compound; system; functional; remark; result
surface reaction Al(CH3CH(CH3)O)(CH3)(ads) → Al(CH3)(ads) + CH3CH(CH3)O(ads) on Al-terminated γ-TiAl(110); -; optB88-vdW//rev-vdW-DF2; the same calculation in rev-vdW-DF2 missed its lab check; ETS − EIS, with the adsorbed reactant as initial state 0.54 eV
cleavage of NH2* into NH* and H* on Rh(111) with 6.0 NH per nm² preadsorbed; supercell area of 1.01 nm²; r2SCAN+rVV10//rev-vdW-DF2; "the same calculation in rev-vdW-DF2 missed its lab check on clean surfaces' barriers; the slab's lower magnetic state isn't used"; "ETS − EIS, with the adsorbed reactant as initial state 1.36 eV; reverse activation energy relative to the separately adsorbed products 1.37 eV; ΔETS relative to the clean surface (gas-phase reference for both) 0.89 eV"